First-principles data

BaAgP [Cmcm]
functional: r2SCAN+rVV10 shifted to the HSE06 gap
calculated energy difference ΔE (absorption onset minus band gap): 0.02 eV
photon energy hν at the 10 per micron onset of direct absorption: 1.68 eV
absorption coefficient at 589 nm from direct transitions: 22 per μm
maximum theoretical PV efficiency for a 0.5-micrometer-thick absorber (direct absorption only): 20.1 %

In$_2$Ta$_3$Cl$_9$ [C2/m]
functional: r2SCAN+rVV10 shifted to the HSE06 gap
calculated energy difference ΔE (absorption onset minus band gap): 0.15 eV
photon energy hν at the 10 per micron onset of direct absorption: 1.91 eV
absorption coefficient at 589 nm from direct transitions: 45 per μm
maximum theoretical PV efficiency for a 0.5-micrometer-thick absorber (direct absorption only): 18.1 %

tetrasulphur dinitride [P4$_2$nm]
functional: r2SCAN+rVV10 shifted to the HSE06 gap
calculated energy difference ΔE (absorption onset minus band gap): 0.20 eV
photon energy hν at the 10 per micron onset of direct absorption: 2.42 eV
absorption coefficient at 589 nm from direct transitions: 0.00 per μm
maximum theoretical PV efficiency for a 0.5-micrometer-thick absorber (direct absorption only): 14.6 %

Ag2Cr3TaS8 [Pmna]
functional: r2SCAN shifted to the HSE06 gap
calculated energy difference ΔE (absorption onset minus band gap): 0.14 eV
photon energy hν at the 10 per micron onset of direct absorption: 1.69 eV
absorption coefficient at 589 nm from direct transitions: 22 per μm
maximum theoretical PV efficiency for a 0.5-micrometer-thick absorber (direct absorption only): 27.6 %

Ti$_3$NbV$_2$(PO$_4$)$_6$ [R3]
functional: r2SCAN+U shifted to the HSE06 gap
calculated energy difference ΔE (absorption onset minus band gap): 0.00 eV
photon energy hν at the 10 per micron onset of direct absorption: 1.28 eV
absorption coefficient at 589 nm from direct transitions: 1.1 per μm
maximum theoretical PV efficiency for a 0.5-micrometer-thick absorber (direct absorption only): 22.8 %

BiMn(BO$_3$)$_2$ [P-1]
functional: r2SCAN+U shifted to the HSE06 gap
calculated energy difference ΔE (absorption onset minus band gap): 0.33 eV
photon energy hν at the 10 per micron onset of direct absorption: 3.50 eV
absorption coefficient at 589 nm from direct transitions: 0.00 per μm
maximum theoretical PV efficiency for a 0.5-micrometer-thick absorber (direct absorption only): 7.0 %

Ta$_3$TeI$_4$Cl$_3$ [P3m1]
functional: r2SCAN+rVV10 shifted to the HSE06 gap
calculated energy difference ΔE (absorption onset minus band gap): 0.00 eV
photon energy hν at the 10 per micron onset of direct absorption: 1.86 eV
absorption coefficient at 589 nm from direct transitions: 2.6 per μm
maximum theoretical PV efficiency for a 0.5-micrometer-thick absorber (direct absorption only): 28.6 %

Nd$_3$CuSiS$_7$ [P6$_3$]
functional: r2SCAN shifted to the HSE06 gap
remark: 4f levels left out
calculated energy difference ΔE (absorption onset minus band gap): 0.41 eV
photon energy hν at the 10 per micron onset of direct absorption: 3.54 eV
absorption coefficient at 589 nm from direct transitions: 0.00 per μm
maximum theoretical PV efficiency for a 0.5-micrometer-thick absorber (direct absorption only): 4.9 %

RaNiOsO$_6$ [P312]
functional: r2SCAN+U shifted to the HSE06 gap
calculated energy difference ΔE (absorption onset minus band gap): 0.02 eV
photon energy hν at the 10 per micron onset of direct absorption: 2.40 eV
absorption coefficient at 589 nm from direct transitions: 9.5 per μm
maximum theoretical PV efficiency for a 0.5-micrometer-thick absorber (direct absorption only): 32.7 %

Bi$_2$ZnS$_4$ [C2/m]
functional: r2SCAN shifted to the HSE06 gap+SOC
calculated energy difference ΔE (absorption onset minus band gap): 0.16 eV
photon energy hν at the 10 per micron onset of direct absorption: 2.24 eV
absorption coefficient at 589 nm from direct transitions: 6.4 per μm
maximum theoretical PV efficiency for a 0.5-micrometer-thick absorber (direct absorption only): 24.6 %

TlAlVF$_6$ [Imma]
functional: r2SCAN+U shifted to the HSE06 gap
calculated energy difference ΔE (absorption onset minus band gap): 0.09 eV
photon energy hν at the 10 per micron onset of direct absorption: 7.23 eV
absorption coefficient at 589 nm from direct transitions: 0.00 per μm
maximum theoretical PV efficiency for a 0.5-micrometer-thick absorber (direct absorption only): 7.2 %

OsSe$_2$Br$_{12}$ [C2/m]
functional: r2SCAN+rVV10 shifted to the HSE06 gap
calculated energy difference ΔE (absorption onset minus band gap): 0.03 eV
photon energy hν at the 10 per micron onset of direct absorption: 1.38 eV
absorption coefficient at 589 nm from direct transitions: 3.6 per μm
maximum theoretical PV efficiency for a 0.5-micrometer-thick absorber (direct absorption only): 23.0 %